{"formula": "ZnSbAsO4", "sg": "Pbam", "xc": "r2SCAN+rVV10", "heat of formation [eV per atom]": -1.49}
{"formula": "HfNb6Mo5", "sg": "P4/mmm", "xc": "PBEsol", "heat of formation [eV per atom]": -0.08}
{"formula": "(As2)(S6)2(As4O6)2", "sg": "R-3m", "xc": "HSE06+D3", "heat of formation [eV per atom]": -0.58}
{"formula": "Mg3Zr4N7", "sg": "R3", "xc": "r2SCAN", "heat of formation [eV per atom]": -1.66}
{"formula": "Li12Mg3Si4", "sg": "I-43d", "xc": "r2SCAN", "heat of formation [eV per atom]": -0.24}
{"formula": "NaReO4 (sodium perrhenate)", "sg": "I4_1/a", "xc": "r2SCAN+rVV10", "heat of formation [eV per atom]": -2.00, "measured": "formation enthalpy -249.4 kcal/mol (298 K)"}
{"formula": "CsNaGd2S4", "sg": "R-3m", "xc": "r2SCAN+rVV10", "heat of formation [eV per atom]": -2.12}
{"formula": "Ti7NbN8", "sg": "P6_3/mmc", "xc": "r2SCAN", "heat of formation [eV per atom]": -1.87}